DFT results

[r²SCAN+rVV10] TiIrSi2 (Pmc21) (remark: doubtful: it includes the strain energy of another functional's geometry): formation energy from the elements = -0.56 eV/atom
[AM05] Ti4N4SO (Cm): formation energy from the elements = -1.68 eV/atom
[GGA-PBE] VMo2NbO8 (Cmm2): formation energy from the elements = -2.19 eV/atom
[r2SCAN meta-GGA] Pt4SiGe3 (I4mm): formation energy from the elements = -0.43 eV/atom